Simulation summary

ordered Hg0.375Zn0.625S0.375Se0.625 in P3m1, no. 156 / r2SCANh / calculated widest DOS gap near the Fermi level EF: 0.943 eV / calculated HOMO-LUMO energy gap ΔEHL: 0.943 eV
Sr2HfSnO6 in I4/m, no. 87, In on the Sn site, 1 out of 4 / r2SCAN / calculated widest DOS gap near the Fermi level EF: 4.703 eV / calculated HOMO-LUMO energy gap ΔEHL: 0.000 eV